Simulation summary

Compound & Space group & System & Method & Conduction band minimum below the vacuum level [eV] \\
\hline
ordered Ga$_{0.5}$Al$_{0.5}$As & No. 31 & (110) surface, 10.8 Å thick film & PBE+SOC & 3.93 \\
Rb$_{2}$KCrF$_{6}$ & No. 225 & (110) surface, 9.5 Å thick film & PBE & 2.27 \\
In2NP & Pmc21 & (110) surface, 10.0 Å film & WC & 4.36 \\
Si & - & (110) surface, H-capped slab of thickness 3.9 Å & PBE & 3.00 \\